AgRuTi4(110) surface [P4/mmm, tetragonal], slab thickness = 6.4 Å; DFT (PBEsol); surface formation energy: 2.23 J/m2
Zn2IrGe, (0001) slab, slab thickness of about 8 Å, indexed in the ordered cell, Zn atoms nearest the surface replaced with Cu; DFT (r2SCAN); workfunction: 4.46 eV
NbScGe [P4/nmm, tetragonal]; hybrid DFT (HSE06) (remark: doubtful: it includes the strain energy of another functional's geometry); formation energy: -0.75 eV atom⁻¹
Sn2OF5 [C2/m], N substituting for O, 1 in 4; hybrid DFT (HSE06) (remark: doubtful: it includes the strain energy of another functional's geometry); substitution energy E_sub: 5.08 eV
CdZn2O3(110) surface [Cmc21, orthorhombic], slab thickness = 10.1 Å; DFT (r2SCAN); electron affinity: 4.71 eV
Li3BrI2(010) surface [Imm2, orthorhombic], slab thickness = 13.1 Å; DFT (r2SCAN); electron affinity: 2.00 eV
Sn2PbS2Se [P21, monoclinic], neutral missing Sn atom (v_Sn), calculated in a cell of 24 atoms; hybrid DFT (HSE06) (remark: doubtful: the cell, or its vacuum, may be too small for this result); calculated largest gap near EF: 0.379 eV; calculated HOMO-LUMO gap: 0.379 eV
Fe7Ni2, (0001) film, about 7 Å thick ({111} on the underlying cubic axes), with Co for the outermost Fe; hybrid DFT (HSE06); DOS within ~0.2 eV of EF: 0.285 states/eV per atom; spin polarization near EF: -3.64 %; largest atomic spin magnetic moment: 3.276 Bohr magnetons
PdHfSi [Pnma, orthorhombic], neutral antisite Pd on the Hf sublattice (Pd_Hf), calculated in a cell of 24 atoms; AM05; calculated HOMO-LUMO gap: 0.000 eV
Cu3Se2Cl2 [I213, cubic]; DFT (PBEsol); DOS within ~0.4 eV of EF: 0.838 states/eV per atom
layered hexagonal MoMgN2, substitutional Se impurity at the N site (Se_N), 1/16 substitution; DFT (r2SCAN) (remark: doubtful); calculated largest gap near EF: 0.423 eV
CsClF6 [R-3]; r²SCAN+SOC (remark: doubtful); harmonic mean of the directional hole effective masses: 4.382 m_0
Al5Co2Rh2Ru [Cm, monoclinic], substitutional Fe impurity at the Al site (Fe_Al) (next to 6 Al, 3 Co, 4 Rh and 1 Ru), 1/15 substitution; DFT (r2SCAN); a-axis lattice constant: 12.40 Å; b: 4.135 Å; c-axis lattice parameter: 5.077 Å; ⟨d⟩ from the doped site to its 14 NNs: 2.703 Å; per-atom volume change ΔV/V0: 0.453 %
GaV2, (110) slab, thickness ≈ 11 Å, Sn substituted for the outermost Ga; DFT (PBEsol); average distance from each atom to its closest neighbor: 2.502 Å; separation of the outermost nuclei along the surface normal: 9.963 Å; shortest interatomic distance between a substituted site and the remainder of the film: 2.730 Å
CrTi4N5 [I4/mmm, tetragonal]; HISS (remark: not the ground state); net magnetization: 0.23 μB per atom
Mg6RhAg2 [P-3m1], neutral O interstitial, 36-atom cell; r²SCAN-L; DOS within ~0.4 eV of EF: 0.356 states/eV per atom
NbRbCl6(11-20) surface [R-3m, rhombohedral], slab thickness = 9.6 Å; hybrid DFT (HSE06); surface formation energy: 0.01 J/m2
V3Ti [Fm-3m, cubic]; DFT (r2SCAN); a-axis lattice constant: 6.089 Å
SC16 gallium arsenide, substitutional Cu impurity at the Ga site (Cu_Ga), 1/32 substitution; DFT (PBEsol); substitution energy E_sub: 0.95 eV
In3La9O2 [P-3m1, trigonal], substitutional Ge impurity at the In site (Ge_In) (site 2 of 2), 1/6 substitution; DFT (PBEsol); substitution energy E_sub: -0.09 eV
Sr2CoWO6 [P21/c], neutral W-on-Co antisite, 40-atom cell; GAM; DOS within ~0.4 eV of EF: 0.308 states/eV per atom; spin polarization near EF: -40.75 %; total spin moment per cell: 9.053 Bohr magnetons; largest atomic spin magnetic moment: 2.455 Bohr magnetons
TaNi3 [P63/mmc], neutral Ta-on-Ni antisite, 24-atom cell, Ni-rich; hybrid DFT (HSE06) (remark: doubtful: it includes the strain energy of another functional's geometry); defect formation enthalpy ΔHf: 3.04 eV
BiIn5(10-10) surface [R32, rhombohedral], slab thickness = 6.6 Å; hybrid DFT (HSE06) (remark: doubtful: the cells may differ in a second way, such as a distortion that only some of them made, so their differences needn't come from the stated change); DOS within ~0.2 eV of EF: 0.350 states/eV per atom
Pb3S2Se(100) surface [Immm, orthorhombic], slab thickness = 4.2 Å; LAK (remark: doubtful: it includes the strain energy of another functional's geometry); surface formation energy: 0.21 J/m2
InYSe3 [R3c, rhombohedral]; DFT (PBEsol); average volume per atom: 26.8 A^3/atom
AgUCsSe3(110) surface [Cmcm, orthorhombic], slab thickness = 12.1 Å; DFT (LDA); workfunction: 3.95 eV
AgLa2Si(010) surface [P21/m, monoclinic], slab thickness = 8.8 Å; mBEEF (remark: doubtful: it includes the strain energy of another functional's geometry); surface formation energy: 0.83 J/m2
CaRuFeP2 [I-4m2]; v2-sregTM; DOS within ~0.4 eV of EF: 0.429 states/eV per atom
HfTiN2 [C2/m]; DFT (r2SCAN); DOS within ~0.4 eV of EF: 0.379 states/eV per atom
TlTi2C [P63/mmc, hexagonal]; DFT (PBEsol); DOS within ~0.4 eV of EF: 0.369 states/eV per atom
Na2InRhO4 [P2/m]; DD-r²SCANH; calculated largest gap near EF: 3.873 eV; calculated HOMO-LUMO gap: 3.873 eV
ZnZrY [Cmcm, orthorhombic]; DFT (r2SCAN); DOS within ~0.4 eV of EF: 0.772 states/eV per atom